Simulation summary

## aqueous [WO2(C2H4NO2)(OH)(H2O)], octahedral, singlet, ligand bound by 1 O on N and 1 carbonyl O, protonated at amide N; ligand, in any protonation state: acetohydroxamate
B3LYP-D4/C-PCM with 12 explicit outer waters results
mean bond length from W to the ligand's O on N: 2.058 Å
mean bond length from W to the ligand's carbonyl O: 2.211 Å
⟨r(W–O$_{oxo}$)⟩: 1.750 Å
W–O(H) bond length (avg.): 1.880 Å
average W–O distance to the coordinated water molecules: 2.269 Å
H-bond count with outer waters (solute as donor): 4

## Al self-adatom on Al(111) with 25 at.% Ge in the outermost layer
transition-state theory on RPBE with r²SCAN+rVV10's prefactor results
remark: not checked against measurements; the added element's arrangement is assumed; the prefactor is assumed, and may be tenfold off; only a scale, as the barrier is under 3 kT
per-path rate constant for adatom exchange with a surface atom at 400 °C: 2.1e+11 s⁻¹

## ferroelectric LiNbO$_{3}$, tin-on-niobium substitution
DD-RSH-CAM results
minimum Sn–O interatomic distance in charge state +3: 1.92 Å
off-center distance of the Sn dopant, charge state +3: 0.32 Å
minimum Sn–O interatomic distance in charge state 0: 1.99 Å
off-center distance of the Sn dopant, charge state 0: 0.22 Å
minimum Sn–O interatomic distance in charge state -1: 2.00 Å
off-center distance of the Sn dopant, charge state -1: 0.09 Å

## asymmetric 70° GB with boundary planes (1 $\bar{1}$ 0) and (5 $\bar{1}$ $\bar{1}$2) in WSi$_{2}$ with the C11b structure
LAK + Landauer transport results
remark: the same calculation in r2SCAN missed its lab check on pure metals' clean boundaries; sensitive to the cell, as the crystal has few channels
RA: 12.8 fΩ m²
average reflection probability R for electrons incident from the (1 $\bar{1}$ 0) grain: 61.0 %
average reflection probability R for electrons incident from the (5 $\bar{1}$ $\bar{1}$2) grain: 66.5 %
Landauer G/A: 0.04985 ×10¹⁵ S/m²

## gas-phase reaction As(OSiMe3)3 → As(OSiMe3)2 + OSiMe3
ωB97M-V//PBE0-D3(BJ) results
remark: not checked against measurements
bond dissociation enthalpy (BDE) at 298 K: 398.6 kJ/mol
ΔG$_{r}$ at 298 K and 1 bar: 335 kJ/mol
ΔG$_{r}$ at 500 K and 1 bar: 290 kJ/mol
ΔG$_{r}$ at 700 K and 1 bar: 246 kJ/mol

## the gas-phase oxidative addition Ru(CH3)Cp(CO) + HCl → RuH(CH3)CpCl(CO)
CCSD(T)//ωB97X-D3(BJ) results
remark: the same calculation in ωB97M-V missed its lab check on transition metals' reaction enthalpies; a species has a lower, rearranged form
H(products) − H(reactants) at 298 K: -101.5 kJ/mol

## non-crystalline In–Ga–Zn oxide with [In]:[Ga]:[Zn] = 2:1:1, Ga atom (with a share of the trapped electrons; neighbours O at 1.84, 1.98 and 2.01 Å; nearest metal Zn at 2.45 Å; 1.68 Å from the defect) at an O vacancy (charge 0; the missing O was bonded to 1 In, 1 Ga and 1 Zn; nearest metals Zn at 1.5 Å, Ga at 1.7 Å, In at 2.1 Å, Ga at 2.9 Å and Zn at 3.5 Å)
LAK ΔSCF on r²SCAN geometries results
remark: not checked against measurements; a learned potential made the glass
Ga 2p core-level binding energy shift relative to the Ga average in the defect-free film: -0.19 eV

## Hf(OtBu)4 adsorbed on bare Cu(111), coverage 0.67 per nm², intact
rev-vdW-DF2 results
remark: the same calculation in r2SCAN+rVV10 missed its lab check
adsorption energy (negative if bound): -0.95 eV

## (101) surface of α-cristobalite SiO$_{2}$ with a single-silanol density of 4.9 nm⁻², Zn atom (in C2H5Zn; bonded to C, and to O of the surface) of the adsorbed product of the step O-SiMe3* + ZnEt2 → O-ZnEt* + SiMe3Et (earlier: SiMe3(NMe2) binds at O-H and loses NMe2 as HNMe2), coverage 0.61 per nm²
HSE06 ΔSCF on r²SCAN+rVV10 geometries results
remark: its lab check passed, but had no case like this; its calibration, in a metal, may not carry over; the product may have lower forms
Zn 2p3/2 binding energy (referenced to the vacuum level of the adsorbate-free surface, calibrated to one measured line): 1028.21 eV

## CaF$_{2}$ (Fm$\bar{3}$m, No. 225), oxygen-on-fluorine substitution, in its lowest form at each charge
DD-r²SCAN results
remark: not checked against measurements
V$_{rel}$ (q = -1, E$_{F}$ = VBM): 5.6 Å^3
trace of the relaxation volume tensor for q = -1, E$_{F}$ at the CBM: -5.8 Å^3
dE_f/dε_∥ ((001) biaxial strain, tension positive, charge state -1, E$_{F}$ = E$_{VBM}$): -47 meV/%
rate of change of formation energy with axial tensile strain, stress applied along [110] only, charge -1, electron chemical potential at the valence band maximum: -13 meV/%

## FE Hf$_{0.5}$Zr$_{0.5}$O$_{2}$(001) (Pca2_1) between Si-terminated CoSi$_{2}$(001) plates with no voltage across them, 6 cation planes thick, ordered alloy, fluorite-type CoSi2 strained to fit the film, abrupt single-domain model, polarization counted from cubic fluorite, at the interface that the polarization points away from
r²SCAN+rVV10 results
remark: not checked against measurements; the electrode is strained by up to 5.1%
interfacial separation (outermost film cations to first electrode plane): 2.85 Å
intralayer buckling of the electrode's 1st layer: 0.09 Å
net charge of the nearer electrode half by Bader partitioning, normalised to interface area: 4.18 e/nm²
average net Bader charge of the outermost O in the film: -1.50 e
signed distance from the film's outermost cation plane to its outermost oxygen atom (outward positive): 1.22 Å

## reaction CH3NCH2* → CH3NCH* + H* on Si-terminated ZrSi2(021) (axes c < a < b)
optB88-vdW//rev-vdW-DF2 results
remark: the same calculation in rev-vdW-DF2 missed its lab check
forward barrier E$_{a}$,fwd, referenced to the adsorbed reactant: 0.82 eV
transition-state energy referenced to the vapor-phase reactant: -0.95 eV

## reaction Al(iPr-amd)Cl2* → Al(iPr-amd)Cl* + Cl* on Al-terminated θ-CuAl2(001), iPr-amd: N,N'-diisopropylacetamidinate
harmonic transition-state theory on RPBE//rev-vdW-DF2 results
log10 of the reverse reaction rate per site in s⁻¹ at unit coverages and 300 °C: 5.2
log10 of the reactive sticking coefficient at 300 °C: -20.1

## NaAuIn$_{2}$ (Cmcm, No. 63), r2SCAN structure, axes a < c < b
DFT (PBEsol) results
areal ballistic conductance for transport normal to the (001) plane: 0.507 ×10¹⁵ S/m²
areal ballistic conductance for transport normal to the (100) plane: 0.476 ×10¹⁵ S/m²
areal ballistic conductance for transport normal to the (010) plane: 0.343 ×10¹⁵ S/m²
areal ballistic conductance for transport normal to the (110) plane: 0.460 ×10¹⁵ S/m²
areal ballistic conductance for transport normal to the (101) plane: 0.477 ×10¹⁵ S/m²
areal ballistic conductance for transport normal to the (011) plane: 0.452 ×10¹⁵ S/m²

## amorphous In-Ga-Zn oxide (In:Ga:Zn = 1:1:4), O atom (bonded to 4 Zn; 3.74 Å from the defect) at an O vacancy (charge +2; the missing O was bonded to 2 Ga and 1 Zn; nearest metals Zn at 2.6 Å, Ga at 3.0 Å, Zn at 3.1 Å, Ga at 3.1 Å and In at 3.1 Å)
r2SCAN meta-GGA results
remark: not checked against measurements; a learned potential made the glass; includes a lasting rearrangement of the glass; without the cell's charged background, about 0.2 eV higher per unit of positive charge; with the core hole its sign may differ
initial-state ΔBE(O 1s) vs. the O mean in the defect-free film: 0.25 eV
initial-state ΔBE(O 1s) vs. the same atom without the defect: -0.02 eV

## clean (001) face of TiSi$_{2}$ in the C54 structure, surface Ti atom (bonded to H and 8 Si, and to Si of the adsorbate; 0.1 Å above the adsorbate-free surface's top heavy atom) beside intact adsorbed SiH2Cl2, coverage 0.64 per nm²
r²SCAN ΔSCF on r²SCAN+rVV10 geometries results
remark: its lab check passed, but had no case like this; the thin slab distorts; the surface is metastable, as it has a lower form; its calibration, in a metal, may not carry over; at best metastable, as a reacted form is lower
Fermi-referenced Ti 2p3/2 XPS binding energy calibrated to a single measured peak: 453.91 eV

## first transition state in the aqueous cleavage of the Si-O bond of SiF2-O in the ring SiF2O(SiH2O)2 (a cluster model of strained SiO2) by OH⁻, 3 further explicit waters, etchant at 1 mol/L, associative path; at this point: Si-O forms and H transfer
B3LYP-D4/C-PCM results
Si–O distance to the leaving group: 1.612 Å
imaginary frequency magnitude: 667 cm^-1
length of the forming Si–O bond: 2.926 Å
angle between the forming bond and the leaving-group bond: 75 degrees

## a-Ta$_{2}$O$_{5}$ (4.7 OH/nm²), reaction OH* + BuPO3H2 → O2P(OH)Bu* + H2O (BuPO3H2 = butylphosphonic acid), 1.27 nm² cell, gas at 10 Pa
transition-state theory on rev-vdW-DF2//r²SCAN+rVV10 results
remark: not checked against measurements; one patch of a glass that a learned potential made; the slab has a lower form; with estimated vibrations
Arrhenius activation energy of the gaseous product's desorption step, 250 °C: 1.10 eV
log10 of the desorption rate constant of the gaseous product in s⁻¹ at 250 °C: 5.6

## gaseous Zr(OMe), name: methoxozirconium
ωB97M-V//ωB97X-D3(BJ) results
weight of Zr-centered 5s orbitals in the vertical-ionization hole orbital: 87 %
weight of Zr-centered 4d orbitals in the vertical-ionization hole orbital: 8 %
vacated-MO fraction outside the free atoms' occupied AO shells (vertical ionization): 4 %
root-mean-square radius of the orbital emptied on vertical ionisation: 2.1 Å

## gas-phase dissociative ionization e⁻ + AlMe(NH2) → AlMe⁺ + NH2 + 2 e⁻
B2GP-PLYP-D3(BJ)//ωB97X-D3(BJ) results
remark: not checked against measurements
thermodynamic threshold energy at 0 K: 10.68 eV

## cubic GaAs, arsenic–gallium divacancy, in its lowest form at each charge
HSE06 hybrid DFT results
ΔE^f (q = 0, hydrostatic, ΔV/V$_{0}$ = -1.5%): -5 meV
ΔE^f (q = 0, hydrostatic, ΔV/V$_{0}$ = +1.5%): -15 meV
E$_{f}$(ε) − E$_{f}$(0) for charge state q = 0, biaxial strain ε = -2% in the (001) plane, most favorable orientation: -70 meV
E$_{f}$(ε) − E$_{f}$(0) for charge state q = 0, biaxial strain ε = +2% in the (001) plane, most favorable orientation: -77 meV
E$_{form}$(ε = -1%) − E$_{form}$(ε = 0), uniaxial σ ∥ [110], q = 0, lowest-energy orientation: -20 meV
E$_{form}$(ε = +1%) − E$_{form}$(ε = 0), uniaxial σ ∥ [110], q = 0, lowest-energy orientation: -26 meV

## the gas-phase dissociative electron attachment e⁻ + C2F5 → C2F4 + F⁻, parent molecule: pentafluoroethyl radical
ωB97M-V//ωB97X-D3(BJ) results
remark: not checked against measurements
thermodynamic threshold energy at 0 K: -0.22 eV

## H-terminated Si(100)-(2×1), one H per dimer atom, etch step (*Ge)2(*SiH)SiF + HF(g) → (*Ge)2SiF2 + *SiH2 (HF breaking the Si-Si dimer bond; Ge in place of two of the site's Si neighbours), 1.18 nm² cell
HSE06-D3(BJ)//r²SCAN+rVV10 results
remark: r2SCAN+rVV10 missed its lab check on barriers
intrinsic activation energy (relative to the adsorbed reactant): 1.56 eV
ΔE$_{TS}$ (relative to the separated reactants): 1.24 eV
reverse activation energy: 2.63 eV

## [MoOF$_{2}$(OH)$_{3}$]²⁻ anion in water, octahedral, doublet
ωB97M-V/SMD//B3LYP-D4 with no outer waters results
net atomic charge of molybdenum from intrinsic atomic orbitals: 1.84 e
IAO charge per coordinated F (avg.): -0.72 e
IAO charge on the oxo ligand: -0.68 e
mean IAO partial charge on the OH ligands: -0.58 e
IAO partial charge of the most positively charged hydrogen atom: 0.378 e
unpaired spin population on the Mo atom: 0.95

## InSb (F-43m), in tension along [111], other stresses relaxed
r2SCAN meta-GGA results
true stress at 1% elongation: 0.72 GPa
true stress at 2.5% elongation: 1.78 GPa
true stress at 5% elongation: 3.46 GPa
true stress at 7.5% elongation: 5.00 GPa
true stress at 10% elongation: 6.29 GPa
true stress at 12.5% elongation: 7.30 GPa

## gas-phase oxidative addition Ru(cod)(CO)2 + NH3 → RuH(NH2)(cod)(CO)2, cod: 1,5-cyclooctadiene
transition-state theory with Eckart tunneling on ωB97M-V//ωB97X-D3(BJ) results
remark: this method missed its lab check on rates; may be far slower at low pressure
log₁₀ reaction probability per collision (100 °C, high-pressure limit): -15.1
log₁₀ reaction probability per collision (200 °C, high-pressure limit): -13.0
log₁₀ reaction probability per collision (300 °C, high-pressure limit): -11.6
log₁₀ reaction probability per collision (400 °C, high-pressure limit): -10.6

## Si3N4 (P63/m), β-Si3N4-type structure, in compression along [10-10], other stresses relaxed
r2SCAN meta-GGA results
lateral strain in the [0001] direction at 12% axial compression: 2.0 %
lateral strain in the [0001] direction at 13% axial compression: 2.3 %
lateral strain in the [0001] direction at 14% axial compression: 2.6 %

## aqueous cleavage of the Sn-O bond of Sn(OH)3-OZn(OH)(H2O)2 (a cluster model of an oxide of In, Ga, Zn or Sn, such as IGZO or ITO) by HF2⁻, 3 further explicit waters, etchant at 1 mol/L, a path on which the metal first binds the new group
LC-ωPBE-D3(BJ)/SMD//B3LYP-D4 results
remark: this method missed its lab check; the metal has fewer neighbors than in many solids, so may react far more easily than its film; the metal may hold too few waters; ωB97M-V's barriers on metals are below measured ones; forms with a further bridge, which can be much lower, were left out
Gibbs free energy of activation ΔG‡ at 25 °C for the greatest climb from the reactants or any previously reached minimum (whether or not on the path): 65.1 kJ/mol
log10 k (Eyring, per bond, k in s⁻¹, 25 °C, 1 M etchant): 1.4

## AlN (P6$_{3}$mc, No. 186), intrinsic I$_{1}$ fault on the (0001) plane, under 3% compressive strain along the plane's normal, counting the work against that constant stress
HSE06 on r²SCAN geometries results
remark: not checked against measurements
fault energy per unit area: 173 mJ/m²

## reaction InH$_{2}$I(g) + e⁻ → InHI⁻(g) + H(g)
B2GP-PLYP-D3(BJ)//ωB97X-D3(BJ) results
remark: not checked against measurements
thermodynamic threshold energy at 0 K: 0.47 eV

## TiN(111)–Hf$_{0.5}$Zr$_{0.5}$O$_{2}$–TiN(111) sandwich structure with Hf$_{0.5}$Zr$_{0.5}$O$_{2}$ in the orthorhombic phase, O atom (bonded to 2 Hf at 2.02 to 2.07 Å and 1 Zr at 2.14 Å; 3.5 Å into the orthorhombic Hf0.5Zr0.5O2 from the electrode's outer plane that the polarization points away from) in a stack
r²SCAN ΔSCF results
remark: atoms' shifts narrowly missed their lab check; one small model of the interface; the stack's own moments are left out; the oxide's binding energies are probably too high
XPS binding energy of O 1s with respect to the Fermi level, calibrated to a single experimental line: 531.28 eV

## a Si dangling bond (backed by two Ge and one Si) with added S near the interface of HfO2/SiO2 on Si0.75Ge0.25(001) strained to Si, 0.6 Å into the Si0.75Ge0.25 from interface 4, the lower (001) face of Si0.75Ge0.25 against SiO2
HSE06 hybrid DFT results
remark: one site in one model; the passivant also bonds to other atoms
integrated spin density in charge state -1: 0.00 μ_B
d(S–Si), shortest bond of the S atom, q = -1: 2.11 Å
net atomic charge on the S atom from IAO population analysis, charge state -1: -0.41 e